DFT results

| Formula | Space group | Theory | Result |
|---|---|---|---|
| GeSi₆C₇ | R3m | PBEsol | hole mass (harmonic mean over directions) 0.616 m_e; shear modulus (Hill average) 180.2 GPa; Young's modulus (Hill average) 423.2 GPa; elastic constant C11 480.0 GPa; elastic constant C12 112.5 GPa |
| Sc2SbAsSe6 | Pm | PBEsol | hole mass (harmonic mean over directions) 0.429 m_e; shear modulus (Hill average) 18.67 GPa; Young's modulus (Hill average) 47.61 GPa; highest zone-centre vibration of the computed cell 276.2 cm⁻¹; energy of mixing from ScAsSe3 and ScSbSe3 in the P21/m structure 3.483 meV/atom; Poisson's ratio (Hill average) 0.275 |
| CsTl₂I₃ | P3̄m1 | PBEsol | hole mass (harmonic mean over directions) 0.987 m_e; shear modulus (Hill average) 6.09 GPa; Young's modulus (Hill average) 16.09 GPa; elastic constant C11 22.93 GPa; elastic constant C12 8.38 GPa |
| Na2HgSiS3Te | Cm | r2SCAN | hole mass (harmonic mean over directions) 1.033 m_e |